DFT results

Within PBE+U, substitutional lithium on the nickel site in nickel oxide (NiO) (R-3m, no. 166) (substituted fraction x = 1/14) is found to have a net spin moment of the cell of 1 μB and a largest spin moment on one atom of 1.627 μB. A neutral missing zirconium atom (8-fold site) in Zr<sub>3</sub>GeO<sub>8</sub> (I-42m, no. 121) (periodic cell with 24 atoms) was studied in GGA-PBE (remark: doubtful), where its net spin moment of the cell equals 4 μB. Within r²SCAN, a neutral missing nitrogen atom in BC<sub>2</sub>N (P222<sub>1</sub>, no. 17) (biaxially strained by -0.8% in the (010) plane, cell of 64 atoms) is found to have a net spin moment of the cell of 1 μB and a largest spin moment on one atom of 0.230 μB. Within PBE+D3(BJ), substitutional hydrogen on the oxygen site in alpha-quartz silica (P3<sub>1</sub>21, no. 152) (substituted fraction x = 1/18) is found to have a net spin moment of the cell of 1 μB and a largest spin moment on one atom of 0.751 μB. Within WC, a neutral Ca vacancy in calcite CaCO3 (R-3c) (40-atom cell) is found to have a net spin moment of the cell of 1.998 μB and a largest spin moment on one atom of 0.145 μB. Within GGA-PBEsol, neutral silicon on the nitrogen site in willemite-II silicon nitride (periodic cell with 28 atoms) is found to have a net spin moment of the cell of 1 μB and a largest spin moment on one atom of 0.484 μB. Neutral molybdenum on the tellurium site (next to 3 Mo) in MoWSe<sub>2</sub>Te<sub>2</sub> (P3m1, no. 156) (periodic cell with 24 atoms) was studied in LDA, where its net spin moment of the cell equals 2 μB and its largest spin moment on one atom equals 1.126 μB. Within GGA-PBE, substitutional tantalum on the molybdenum site in MoWSTe<sub>3</sub> (P3m1, no. 156) (substituted fraction x = 1/4) (remark: doubtful) is found to have a net spin moment of the cell of 0.000 μB and a largest spin moment on one atom of 0.000 μB. A neutral missing zinc atom in ZnMg<sub>3</sub>O<sub>4</sub> (Cmmm, no. 65) (biaxially strained by -1% in the (001) plane ({110} in cubic notation), cell of 32 atoms) was studied in GGA-PBEsol, where its net spin moment of the cell equals 1.997 μB and its largest spin moment on one atom equals 0.182 μB. Within vdW-DF, Zn substituting for Co in CoAl2O4 (Fd-3m) (1 in 4) is found to have a net spin moment of the cell of 3 μB and a largest spin moment on one atom of 2.591 μB. Neutral selenium on the gallium site (next to 1 Ga, 1 S and 2 Se) in a sheet of Ga<sub>2</sub>SeS (periodic cell with 36 atoms) was studied in GGA-PBE, where its net spin moment of the cell equals 1 μB and its largest spin moment on one atom equals 0.229 μB. Substitutional nitrogen on the oxygen site (site 1 of 2) in magnesium orthogermanate (Mg<sub>2</sub>GeO<sub>4</sub>) (P-3m1, no. 164) (substituted fraction x = 1/16) was studied in GGA-PBE, where its net spin moment of the cell equals 0.998 μB.